* Ti2GaF9 [P-3m1, trigonal]: r²SCAN formation energy from the elements -3.4 eV/atom
* Hg2Ta2O7 [Fd-3m]: r²SCAN energy of the self-trapped hole level above the valence band maximum 1.15 eV, hole self-trapping energy 0.383 eV
* Co2Fe5 [R-3m, rhombohedral]: OFR2 maximum magnetic moment on an individual atom 2.78 μ_B, μ_0M 2.44 T, Fermi-level spin polarization magnitude 15 %, energy advantage of parallel spin alignment over the best alternative arrangement 136 meV per magnetic atom
* Sc2PtSi [Amm2]: r²SCAN volume per atom 19 Å³/atom
* Ag2SnSeS2 [Cmc21], (100) surface, atoms: as cut: r2SCAN+rVV10 VBM depth below vacuum (semi-local functional) 5.10 eV, electron affinity at the semilocal level 4.58 eV
* Pd5CsAs3 [Cmcm, orthorhombic]: r²SCAN formation energy from the elements -0.5 eV/atom
* ReSn3Cd4Ag8Se12S4 [Cm, monoclinic]: r2SCAN+rVV10 bulk modulus B_0 54 GPa
* MgCu2SiTe3S [Cm, monoclinic], (010) face: RPBE (remark: on (010), next to Cu, Mg and Te) DFT-RPBE energy of side-by-side H2 dissociation products 0.58 eV
* CuPbAsO4 [P-1, triclinic]: HSE computed band gap 3.3 eV
* Sc4Sb2O [I4/mmm, tetragonal]: r2SCAN+rVV10 Wulff shape elongation 1, flatness of the equilibrium crystal habit 1.14, fraction of the Wulff shape covered by the predominant {hkl} family 34 %, weighted surface energy of the Wulff shape 1.09 J/m2, formation energy at a particle size of 5 nm -1.428 eV/atom, equilibrium morphology sphericity 0.92
* Hg2BeTe3 [Cc], (101) surface: HSE06, as a correction to r2SCAN+rVV10 ionisation potential at the HSE06 level 5.33 eV, EA (HSE06, most stable surface) 4.16 eV
* Ga2La [P6/mmm, hexagonal], (10-11) face: r²SCAN E_surf 1.0 J/m2
* HfBa4O6 [R-3c, rhombohedral], N_i center: r²SCAN change in total magnetic moment of the cell on adding one N atom 1 μ_B
* Sr3Sb2O8 [R-3m, rhombohedral], (10-11) face: r²SCAN (remark: perhaps lowered by a distortion) E_surf 0.6 J/m2
* Ga2Ca2S5 [P-3m1, trigonal]: a fit to the RPA's screening (on r2SCAN's bands) reciprocal screening length 1.26 Å⁻¹
* Ca3Ni4Ga4 [I-43m], temperature: 1400: PET-MAD, by classical dynamics at 300 K linear thermal expansion coefficient at 300 K from molecular dynamics with a universal interatomic potential 14.3 ppm/°C
* Y2Si [Cmcm, orthorhombic], (011) face: GGA-PBEsol E_surf 1.1 J/m2
* SnTi3O8 [P2, monoclinic]: r²SCAN mass per unit volume 5.07 g/cm³, E_hull (compound itself excluded from the hull) 23 meV per atom, cohesive energy 6.28 eV/atom
* Ta2TiC3 [Immm, orthorhombic]: r²SCAN Wulff shape elongation 1, flatness of the equilibrium crystal habit 1, weighted surface energy of the Wulff shape 1.79 J/m2, formation energy at a particle size of 5 nm -0.664 eV/atom, equilibrium morphology sphericity 0.81
* Li2CeP2 [P-3m1], (0001) surface: r²SCAN E_surf 0.4 J/m2
* Sn3KAs3 [Pnma, orthorhombic], (001) face: the study of adsorption in HSE06 (starting from r2SCAN+rVV10's structures) E_ad of O using HSE06 0.47 eV
* Nd2S3 [Pnma]: r²SCAN volume per atom 24 Å³/atom
* NiMnSi2 [P21, monoclinic]: r²SCAN net spin moment 0.0 Bohr magnetons per atom
* Cs2KGaF6 [Fm-3m]: r2SCAN+rVV10 formation energy from the elements -3.1 eV/atom